Simulation summary

crystal; system; theory; remark; result
H2O2-induced Ge–Si bond oxidation with F⁻ participation in aqueous medium for a cluster mimicking SiGe (Ge(SiH3)2(OH)-SiH3); 3 further explicit waters, etchant at 1 mol/L, its parts already together, multistep oxidation; ωB97M-V/C-PCM//B3LYP-D4; this method missed its lab check; "relative Gibbs energy of the pre-reactive complex (25 °C, separated reactants as zero) 13.0 kJ/mol; activation free energy from the separated reactants to the first transition state (Si–F bond formation) at 25 °C 43.4 kJ/mol; Gibbs free energy of the first intermediate (bond intact) relative to the separated reactants at 25 °C 8.7 kJ/mol; ΔG of IM2 relative to isolated reactants at 25 °C (bond broken, vacated site empty) 8.4 kJ/mol; I3 Gibbs energy relative to the reactant asymptote, bond broken with nothing substituted in its place, 25 °C 0.0 kJ/mol; ΔG_TS4 relative to the sum of the isolated reactants (Si-F scission, T = 25 °C) 43.1 kJ/mol"
Si cluster model SiH(SiH3)F-H undergoing Si-H oxidation by H2O2 in water; 3 further explicit waters, etchant at 1 mol/L, multistep oxidation; r2SCAN-D4/SMD//B3LYP-D4; this method missed its lab check; "relative Gibbs energy of the pre-reactive complex (25 °C, separated reactants as zero) 22.7 kJ/mol; G_rel of the intermediate (adduct, 25 °C, separated reactants as reference) 35.6 kJ/mol; TS2 free energy relative to the sum of the isolated reactants (H-O forms as Si-H and O-O break with H transfer, T = 25 °C) 51.3 kJ/mol; Gibbs free energy change from the separated reactants to the product complex at 25 °C -424.2 kJ/mol"
Si(SiH3)3–Cl + HF reaction in water (Si–Cl cleavage, cluster model of Si following a halogen etch); 6 further explicit waters, etchant at 1 mol/L, associative path; PBE0-D3(BJ)/SMD//B3LYP-D4; this method missed its lab check; "relative Gibbs energy of the pre-reactive complex (25 °C, separated reactants as zero) 38.5 kJ/mol; G_rel of the intermediate (adduct, 25 °C, separated reactants as reference) 11.2 kJ/mol; Gibbs free energy change from the separated reactants to the product complex at 25 °C -6.8 kJ/mol"
the aqueous oxidation of the Si-P bond of SiH2(OH)-PH2 (a cluster model of phosphorus-doped silicon) by H2O2 with HCl; 3 further explicit waters, etchant at 1 mol/L, its parts already together, multistep oxidation; ωB97M-V/C-PCM//B3LYP-D4; this method missed its lab check; "relative Gibbs energy of the pre-reactive complex (25 °C, separated reactants as zero) 16.9 kJ/mol; G_rel of the 1st TS (Si–O formation with 2-fold H transfer, 25 °C, separated reactants as reference) 53.8 kJ/mol; G_rel of the intermediate (adduct, 25 °C, separated reactants as reference) 48.7 kJ/mol; Gibbs free energy of TS2 (P–O bond formation, Si–P and O–O bond cleavage, H transfer) relative to the separated reactants at 25 °C 98.6 kJ/mol; Gibbs free energy change from the separated reactants to the product complex at 25 °C -412.0 kJ/mol"
the aqueous cleavage of the Y-O bond of Y(OH)2(H2O)-OY(OH)2(H2O) (a cluster model of Y2O3) by water; 3 further explicit waters, in pure water, hydrolysis; r2SCAN-D4/SMD//B3LYP-D4; "this method missed its lab check; includes the metal's uptake of water; the metal may hold too few waters; forms with a further bridge, which can be much lower, were left out"; "relative Gibbs energy of the pre-reactive complex (25 °C, separated reactants as zero) -74.6 kJ/mol; ΔG_TS relative to the free reactants for Y–O bond scission at 25 °C -44.4 kJ/mol; Gibbs free energy change from the separated reactants to the product complex at 25 °C -49.2 kJ/mol"
In-P bond oxidation by H2O2 + H3O⁺ (aqueous, In(OH)2(H2O)-PH2 cluster as a model for InP); 3 further explicit waters, etchant at 1 mol/L, its parts already together, multistep oxidation; LC-ωPBE-D3(BJ)/SMD//B3LYP-D4; "this method missed its lab check; includes the metal's uptake of water; the metal may hold too few waters"; "relative Gibbs energy of the pre-reactive complex (25 °C, separated reactants as zero) -56.4 kJ/mol; Gibbs energy of the third transition state relative to the separated reactants (In-O forms and In-P breaks, 25 °C) -341.6 kJ/mol"
the aqueous oxidation of the Si-Ge bond of SiH2(GeH3)-GeH3 (a cluster model of SiGe) by H2O2; no further explicit waters, etchant at 1 mol/L, one-step oxidation; r2SCAN-D4/SMD//B3LYP-D4; this method missed its lab check; "relative Gibbs energy of the pre-reactive complex (25 °C, separated reactants as zero) 25.4 kJ/mol; Gibbs free energy of the transition state (Si–O and Ge–O formation, Si–Ge and O–O cleavage) relative to the separated reactants at 25 °C 157.3 kJ/mol; Gibbs free energy change from the separated reactants to the product complex at 25 °C -400.1 kJ/mol"
hydrolytic cleavage of the indium–arsenic bond of the InAs model compound In(OH)2(H2O)-AsH2 by H3O⁺ in aqueous acid; no further explicit waters, etchant at 1 mol/L, hydrolysis; LC-ωPBE-D3(BJ)/SMD//B3LYP-D4; "this method missed its lab check; includes the metal's uptake of water; the metal may hold too few waters; with so few waters the separated reactants lie too high, so the etchant seems too reactive"; "relative Gibbs energy of the pre-reactive complex (25 °C, separated reactants as zero) -96.9 kJ/mol; Gibbs energy of the first transition state relative to the separated reactants, 2 H transfers, 25 °C 7.6 kJ/mol; Gibbs free energy of the intermediate (bond intact, no new ligand other than water on the metal) relative to the separated reactants at 25 °C -63.8 kJ/mol; free energy of the second transition state (In–As bond breaking) relative to the isolated reactants at 25 °C -16.8 kJ/mol; Gibbs free energy change from the separated reactants to the product complex at 25 °C -21.6 kJ/mol"
Si-H cleavage, SiH2(CH3)-H cluster for H-rich SiC or SiCO, OH⁻, aqueous; 3 further explicit waters, etchant at 1 mol/L, associative path; ωB97M-V/SMD//B3LYP-D4; this method missed its lab check; "relative Gibbs energy of the pre-reactive complex (25 °C, separated reactants as zero) 27.3 kJ/mol; activation free energy from the separated reactants to the first transition state (Si–O bond formation) at 25 °C 56.2 kJ/mol; free energy of intermediate 1 (adduct) at 25 °C with respect to the separated reactants 49.7 kJ/mol; free energy of the second transition state (Si–H bond breaking) relative to the isolated reactants at 25 °C 63.6 kJ/mol; ΔG of the second intermediate vs. separated reactants (bond broken, new group bound to the center, 25 °C) 39.4 kJ/mol; ΔG(separated reactants → H-transfer TS3) at 25 °C 39.4 kJ/mol"
reaction of the SiCN model cluster Si(CH3)3-NHSiH3 with OH⁻ and N(CH3)4⁺ in water that breaks the Si–N bond; 3 further explicit waters, etchant at 1 mol/L, its parts already together, associative path; ωB97M-V/SMD//B3LYP-D4; this method missed its lab check; "relative Gibbs energy of the pre-reactive complex (25 °C, separated reactants as zero) 26.1 kJ/mol; activation free energy from the separated reactants to the first transition state (Si–O bond formation) at 25 °C 77.2 kJ/mol; G_rel of the intermediate (adduct, 25 °C, separated reactants as reference) 74.1 kJ/mol; Gibbs energy of the Si–N cleavage/H-transfer transition state TS2 at 25 °C relative to the reactants at infinite separation 88.7 kJ/mol; Gibbs free energy change from the separated reactants to the product complex at 25 °C -19.1 kJ/mol"
H3O⁺-assisted cleavage of the Si–N bond by HF in water for the SiF3-N(CH3)SiH3 cluster model of SiCN; 3 further explicit waters, etchant at 1 mol/L, its parts already together, associative path; r2SCAN-D4/SMD//B3LYP-D4; this method missed its lab check; "relative Gibbs energy of the pre-reactive complex (25 °C, separated reactants as zero) 32.7 kJ/mol; ΔG_TS1 referenced to the separate reactants (Si–F bond making and H transfer, T = 25 °C) 49.3 kJ/mol; free energy of intermediate 1 (adduct) at 25 °C with respect to the separated reactants 28.8 kJ/mol; Gibbs energy ΔG of the 2nd intermediate (addition complex) relative to the infinitely separated reactants at 25 °C -29.5 kJ/mol; Gibbs free energy change from the separated reactants to the product complex at 25 °C -78.0 kJ/mol"
wet-etch scission of the Si-Si bond of the Si-rich SiN_x model cluster SiH2(NH2)-SiH3 by HF2⁻; 3 further explicit waters, etchant at 1 mol/L, associative path; DLPNO-CCSD(T)/CBS//B3LYP-D4 plus ωB97M-V/SMD solvation; this method missed its lab check; "relative Gibbs energy of the pre-reactive complex (25 °C, separated reactants as zero) 35.6 kJ/mol; activation free energy from the separated reactants to the first transition state (Si–F bond formation) at 25 °C 46.8 kJ/mol; free energy of intermediate 1 (adduct) at 25 °C with respect to the separated reactants -18.4 kJ/mol; G_rel(TS2) at 25 °C (Si–F bond making, isolated reactants = 0) 12.9 kJ/mol; Gibbs energy ΔG of the 2nd intermediate (addition complex) relative to the infinitely separated reactants at 25 °C -13.4 kJ/mol; Gibbs energy of the third transition state relative to the separated reactants, Si-Si breaks, 25 °C 16.6 kJ/mol"
aqueous cleavage of the Sn-O bond of Sn(OH)3-OGa(OH)2(H2O) (a cluster model of an oxide of In, Ga, Zn or Sn, such as IGZO or ITO) by oxalic acid; 3 further explicit waters, etchant at 1 mol/L, a path on which the metal first binds the new group; ωB97M-V/C-PCM//B3LYP-D4; "this method missed its lab check; includes the metal's uptake of water; the metal may hold too few waters; forms with a further bridge, which can be much lower, were left out"; "relative Gibbs energy of the pre-reactive complex (25 °C, separated reactants as zero) -86.9 kJ/mol; activation free energy from the separated reactants to the first transition state (Sn–O bond formation) at 25 °C -64.7 kJ/mol; free energy of intermediate 1 (bond not yet cleaved, new ligand other than water bound to the metal) at 25 °C with respect to the separated reactants -102.5 kJ/mol; G_rel(TS2) at 25 °C (Sn–O bond making, isolated reactants = 0) -71.8 kJ/mol; G_rel of intermediate 2 after coordination of a new non-water ligand to the metal and before bond cleavage (25 °C, reference: separated reactants) -143.4 kJ/mol; Gibbs free energy change from the separated reactants to the product complex at 25 °C -109.1 kJ/mol"
Si–Si bond oxidation in SiF3-SiH(SiH3)2 (Si cluster model) by aqueous HO2⁻; 3 further explicit waters, etchant at 1 mol/L, multistep oxidation; ωB97M-V/C-PCM//B3LYP-D4; this method missed its lab check; "relative Gibbs energy of the pre-reactive complex (25 °C, separated reactants as zero) 15.5 kJ/mol; G_rel of the intermediate (adduct, 25 °C, separated reactants as reference) -66.4 kJ/mol; Gibbs free energy of TS2 (Si–O formation, Si–Si and O–O cleavage, H transfer) relative to the separated reactants at 25 °C -21.5 kJ/mol; Gibbs free energy change from the separated reactants to the product complex at 25 °C -593.8 kJ/mol"
aqueous-phase Si–O bond scission via O-attack of NH2OH on the SiO2 model cluster SiF3-OSiH3; 3 further explicit waters, etchant at 1 mol/L, associative path; r2SCAN-D4/SMD//B3LYP-D4; this method missed its lab check; "relative Gibbs energy of the pre-reactive complex (25 °C, separated reactants as zero) 21.3 kJ/mol; activation free energy from the separated reactants to the first transition state (Si–O bond formation) at 25 °C 23.5 kJ/mol; free energy of intermediate 1 (adduct) at 25 °C with respect to the separated reactants 12.9 kJ/mol; ΔG of TS2 vs. separated reactants (H transfer, 25 °C) 15.5 kJ/mol; Gibbs energy ΔG of the 2nd intermediate (addition complex) relative to the infinitely separated reactants at 25 °C -22.4 kJ/mol; TS3 free energy referenced to the free reactants (Si-O bond making, 25 °C) -6.0 kJ/mol"
aqueous cleavage of the Si-P bond in Si(OH)3-PH2 (cluster model of phosphorus-doped silicon) by OH⁻; 3 further explicit waters, etchant at 1 mol/L, associative path; ωB97M-V/C-PCM//B3LYP-D4; this method missed its lab check; "relative Gibbs energy of the pre-reactive complex (25 °C, separated reactants as zero) -19.7 kJ/mol; ΔG_TS1 referenced to the separate reactants (Si–O bond making and H transfer, T = 25 °C) 33.5 kJ/mol; free energy of intermediate 1 (adduct) at 25 °C with respect to the separated reactants 6.3 kJ/mol; ΔG of the second intermediate vs. separated reactants (bond broken, new group bound to the center, 25 °C) -49.5 kJ/mol; ΔG(separated reactants → H-transfer TS3) at 25 °C -37.7 kJ/mol; Gibbs free energy change from the separated reactants to the product complex at 25 °C -92.3 kJ/mol"